Computed values

formula	symmetry	system	functional	remark	result	expt.
Nb$_{19}$Ge$_{5}$	#10	(100) surface plane	r²SCAN	-	surface energy σ 2.16 J/m²	-
Ti$_{3}$Mo$_{3}$Si$_{2}$	#155	-	r²SCAN	-	formation energy per atom -0.50 eV per atom	-
MgTaV$_{2}$O$_{6}$	#1	double counting: following, bands: r2scan, kelvin: 600, wavelength: 633	r²SCAN+DMFT at 600 K with no U on the anions, paramagnetic, at long wavelengths	-	static electronic refractive index (DFT+DMFT) 2.26	-
ZrAu3	Pmmn	-	r²SCAN+rVV10	-	ρ$_{calc}$ 15.73 g/cm³; energy above the convex hull of competing phases -20 meV/atom; atomisation energy per atom 4.91 eV per atom; density of states at the Fermi energy 0.485 per eV per atom	-
Y$_{2}$CSe	#166	(10$\bar{1}$4) surface plane	r²SCAN	-	surface energy σ 0.79 J/m²	-
KTmSe$_{2}$	#166	-	HSE06	4f levels left out	calculated energy gap 2.76 eV	-
Mn3Ta2O8	I41/a	(100) surface	r²SCAN	perhaps lowered by a distortion	surface energy σ 0.93 J/m²	-
Li$_{6}$Ca$_{2}$SnS$_{6}$	#148	-	HSE06 with spin-orbit coupling where it matters, at 300 K	-	valence-band DOS effective mass m$_{d}$* from HSE06 9.76 m0	-
Mg$_{2}$Hf$_{6}$CN$_{7}$	#225	-	r²SCAN	-	ρ$_{calc}$ 11.18 g/cm³; energy above the convex hull of competing phases -5 meV/atom; atomisation energy per atom 6.91 eV per atom; density of states at the Fermi energy 0.10 per eV per atom	-
Y$_{2}$Te$_{3}$ (yttrium(III) telluride)	#62	treated as non-magnetic	vdW-DF3-opt2	-	volume per atom 29.8 Å³/atom	-
Na$_{5}$Cr$_{3}$O$_{6}$	#166	-	r²SCAN	-	volume per atom 12.4 Å³/atom	-
Sr$_{7}$Ru$_{3}$O$_{13}$	#123	double counting: following, bands: pbesol, kelvin: 600, wavelength: 633	PBEsol+DMFT at 600 K with no U on the anions, paramagnetic	-	lowest DMFT plasmon energy E$_{p}$ (most conductive polarization or polarization average) 1.43 eV	-
Al$_{2}$SiO$_{5}$	#15	temperature: 300	HSE06	-	κ$_{L}$,c (300 K, BTE, HSE06) 17.70 W/(m K)	Al2SiO5 (sillimanite, Pnma): thermal conductivity 9.08 W/(m K) (298 K, natural)
LiGeN	#160	(10$\bar{1}$1) surface plane	r²SCAN+rVV10	may be polar	surface energy σ 1.06 J/m²	-
Li2BeSnTe4	I-4	-	r²SCAN+rVV10 with the gap of HSE06, with independent particles	-	thin-film extinction coefficient (k) at λ = 248 nm 1.58; n$_{film}$(248 nm) 2.78	-
MgCdSe4	R-3	-	HSE06	-	calculated smallest direct band-gap energy E$_{g}$,dir 2.27 eV	-